Calculated properties

ZrNb2W3 (P4/mmm) was studied in HSE06, where its electronic DOS in a window of about ±0.2 eV centered on the Fermi energy equals 0.857 states/eV per atom.
tetragonal LaSc2Ga3 (P4/mmm) (-0.8% biaxial strain in the (001) plane) was studied in rev-vdW-DF2, where its electronic DOS in a window of about ±0.2 eV centered on the Fermi energy equals 0.511 states/eV per atom, its strain energy equals 0.931 meV/atom and its ⟨σ_∥⟩ (tension positive) equals -0.767 GPa.
Within rMS-RPBEl, tetragonal TaZnAl (P4/nmm) (on the lattice of TaAuAl) is found to have an electronic DOS in a window of about ±0.2 eV centered on the Fermi energy of 0.490 states/eV per atom.
hexagonal TiCu2 (P6/mmm) was studied in PBEsol, where its electronic DOS in a window of about ±0.2 eV centered on the Fermi energy equals 0.699 states/eV per atom, its Fermi velocity averaged over the Fermi surface equals 4.098 10⁵ m/s, its modulus of rigidity (Hill average) equals 65.20 GPa, its Hill-averaged Young's modulus equals 171.4 GPa, its c11 equals 280.6 GPa and its c12 equals 120.6 GPa.
W3Si4 (I4/mmm) was studied in PBEsol, where its electronic DOS in a window of about ±0.2 eV centered on the Fermi energy equals 0.168 states/eV per atom, its modulus of rigidity (Hill average) equals 189.2 GPa, its Hill-averaged Young's modulus equals 451.5 GPa, its c11 equals 411.2 GPa, its c12 equals 163.8 GPa and its c13 equals 140.7 GPa.
Sr2ZnCd3Ge2Si2 (C2) was studied in HSE06, where its electronic DOS in a window of about ±0.2 eV centered on the Fermi energy equals 0.184 states/eV per atom.
tetragonal BaCa (P4/mmm) was studied in HSE06, where its electronic DOS in a window of about ±0.2 eV centered on the Fermi energy equals 1.412 states/eV per atom and its Fermi velocity averaged over the Fermi surface equals 2.562 10⁵ m/s.
Within r2SCAN+SOC, cubic Fe7Pd (Im-3m) is found to have an electronic DOS in a window of about ±0.2 eV centered on the Fermi energy of 0.523 states/eV per atom, a maximum local spin moment of 2.907 Bohr magnetons and a magnitude of the largest atomic orbital magnetic moment of 0.049 Bohr magnetons.
Within vdW-DF3-opt1, orthorhombic Ta4WMoPt2 (Amm2) is found to have an electronic DOS in a window of about ±0.2 eV centered on the Fermi energy of 0.753 states/eV per atom.
PtAu3 (C2/m) (-2.4% biaxial strain in the (001) plane) was studied in r²SCAN, where its electronic DOS in a window of about ±0.2 eV centered on the Fermi energy equals 0.356 states/eV per atom, its Fermi velocity averaged over the Fermi surface equals 8.676 10⁵ m/s, its strain energy equals 5.795 meV/atom and its ⟨σ_∥⟩ (tension positive) equals -2.462 GPa.
TiCu2Al3 (Pm) was studied in PBEsol, where its electronic DOS in a window of about ±0.2 eV centered on the Fermi energy equals 0.385 states/eV per atom, its modulus of rigidity (Hill average) equals 63.36 GPa, its Hill-averaged Young's modulus equals 161.8 GPa, its free-carrier plasma energy averaged over all directions equals 4.743 eV, its ρ_0λ averaged over transport directions equals 13.31 10⁻¹⁶ Ω m² and its polycrystalline Poisson's ratio ν (Hill average) equals 0.277.
Within r2SCAN+SOC, cubic Pt3Al (-1.5% uniaxial strain along [111]) is found to have an electronic DOS in a window of about ±0.2 eV centered on the Fermi energy of 0.606 states/eV per atom, a Fermi velocity averaged over the Fermi surface of 3.671 10⁵ m/s, a strain energy of 3.317 meV/atom and an applied uniaxial stress (σ > 0 for tension) of -4.895 GPa.